{"formula": "amorphous In-Ga-Zn oxide (In:Ga:Zn = 1:3:6)", "case": "Zn atom (neighbours O at 1.94, 1.96 and 2.05 Å; nearest metal Zn at 2.81 Å; 1.9 Å from the defect) with the most spin in its sphere at an O vacancy holding one H (charge 0; as H on metal; the missing O was bonded to 1 In, 1 Ga and 2 Zn; nearest metals Zn at 1.7 Å, Zn at 1.9 Å, Ga at 2.2 Å, In at 2.3 Å and Zn at 2.8 Å)", "xc": "HSE06 on r2SCAN geometries", "remark": "a learned potential made the glass; it may ionize in a larger cell; this form is never the stable one in HSE06", "net s spin on the atom (in its PAW sphere) [electrons]": 0.082, "net p spin on the atom (in its PAW sphere) [electrons]": 0.054, "net d spin on the atom (in its PAW sphere) [electrons]": -0.001}
{"formula": "m-zirconium dioxide", "case": "interstitial fluorine neighboring interstitial hydrogen, ground-state configuration in each charge state", "xc": "DFT-r2SCAN", "remark": "not checked against measurements", "relaxation volume (charge 0) [Å³]": 5.1, "slope of the formation energy with tensile biaxial strain in the (001) plane (charge 0) [meV/%]": 24, "slope of the formation energy with tensile strain under uniaxial stress along [100] (charge 0) [meV/%]": 15}
{"formula": "wurtzite AlN (10-10) slab model (space group P63mc, 6 cation layers, no substrate)", "case": "bare slab subjected to a biaxial strain of +2%", "xc": "one-shot HSE06 on r2SCAN+rVV10 orbitals and geometries", "remark": "this method missed its lab check; the k-mesh can miss a band edge", "ionisation energy (from the bulk band edge, mean of both faces) [eV]": 6.97}
{"formula": "Ta_Co substitution at the Σ11 (113)[1-10] STGB in CaF2-type CoSi2", "case": "solute coverage of 2.13 nm⁻²", "xc": "r2SCAN + Landauer transport", "remark": "this method missed its lab check on pure metals' clean boundaries; may not be converged", "specific resistance added to the clean boundary's [fΩ m²]": 0.5, "specific resistance [fΩ m²]": 2.48, "mean electron reflection probability [%]": 66.6, "Landauer conductance per area [×10¹⁵ S/m²]": 0.2682}
{"formula": "an isolated pair of neutral Mo and W atoms", "case": "lowest electronic state found, relative to the separate atoms", "xc": "scalar-relativistic Hartree-Fock", "remark": "not checked against measurements", "interaction energy (0.35 Å apart) [eV]": 10404.8, "interaction energy (0.4 Å apart) [eV]": 7131.4, "interaction energy (0.45 Å apart) [eV]": 4988.2, "interaction energy (0.5 Å apart) [eV]": 3507.4, "interaction energy (0.6 Å apart) [eV]": 1856.4, "interaction energy (0.7 Å apart) [eV]": 1060.2}
{"formula": "the gas-phase ion-pair formation e⁻ + C(OH) → C⁺ + OH⁻ + e⁻", "xc": "PBE0-D3(BJ)//ωB97X-D3(BJ)", "remark": "not checked against measurements", "thermochemical threshold energy at 0 K [eV]": 15.57}
{"formula": "Al(N(CH3)2)2 + TiI4 → Al(N(CH3)2)2I + TiI3 (all species adsorbed, γ-TiAl(110), Al termination)", "xc": "harmonic transition-state theory on RPBE//rev-vdW-DF2", "remark": "may include the slab's own magnetism; the program warned about an electronic state; close to its periodic image, so may depend on the cell's size", "log10 of the backward rate constant in s⁻¹ (300 °C, per site at unit coverages)": 5.2}
{"formula": "pristine Ru(0001)", "case": "reaction HfCp(NMe2)3 → C11H22HfN3* + H* (by C-H scission; HfCp(NMe2)3 = (cyclopentadienyl)tris(dimethylamido)hafnium) at a full inhibitor layer of 1,2,4-triazole (bound by triazole → C2H3N3*; 3.8 per nm²), less one molecule per cell,, surface cell area 1.57 nm², p = 10 Pa", "xc": "transition-state theory on r2SCAN+rVV10", "remark": "not checked against measurements; with estimated vibrations", "log10 of the prefactor of the reaction from the adsorbed state in s⁻¹ (250 °C)": 8.4, "log10 of the rate constant of the reaction from the adsorbed state in s⁻¹ (250 °C)": 2.1}
{"formula": "hexagonal LaRh3Si2", "sg": "P6/mmm", "case": "DFT-r2SCAN optimised crystal structure", "xc": "r2SCAN+SOC + Boltzmann transport with a constant mean free path", "remark": "the same calculation in r2SCAN missed its lab check; so anisotropic that a polycrystal's value can lie far from the mean", "apparent carrier density from the size of the mean Hall coefficient at 295 K [×10²² cm⁻³]": 4.01, "Hall mobility at 295 K per nm of mean free path [cm²/(V s)]": 0.874}
{"formula": "Nb-substituted beta-Ga2O3 (C2/m, Ga-site fraction 2.5%, dopant concentration 9.5×10²⁰ cm⁻³)", "case": "dopants: neutral and periodic, site neighbors: 6 O, lattice: undoped r2SCAN, site symmetry: m, SOC: off", "xc": "TASK on r2SCAN geometries", "remark": "not checked against measurements; its carriers are neither clearly free nor bound", "calculated mean energy of the majority-spin impurity band in the gap (above the valence band edge) [eV]": 3.96, "calculated bottom of the majority-spin impurity band in the gap (above the valence band edge) [eV]": 3.95, "calculated top of the majority-spin impurity band in the gap (above the valence band edge) [eV]": 3.97, "filling of the majority-spin impurity band in the gap [%]": 100, "share on Nb of the majority-spin impurity band in the gap [%]": 81, "share on Nb's neighbors of the majority-spin impurity band in the gap [%]": 8}
{"formula": "pseudomorphic Cu/Pd(100)", "case": "1 ML thick", "xc": "r2SCAN+rVV10", "remark": "the slab's magnetism may be an artefact", "work function [eV]": 4.57, "shortest distance from the first layer to substrate Pd [Å]": 2.56, "Bader charge per atom of the first layer [e]": 0.15, "magnitude of the top layer's Hirshfeld spin moment per atom [μB]": 0.01, "top layer's d-band centre relative to the Fermi level [eV]": -1.74}
{"formula": "Sc-doped wurtzite GaN with Sc on 16.7% of cation sites", "case": "fully relaxed, one Ga40Sc8N48 SQS, uniform switching through the layered hexagonal (P6_3/mmc) structure", "xc": "r2SCAN+rVV10", "spontaneous polarization (half the charge switched along c) [μC/cm²]": 126.2, "mean travel of the anions relative to the cations [Å]": 1.242, "effective charge of an anion over its travel [e]": -2.99}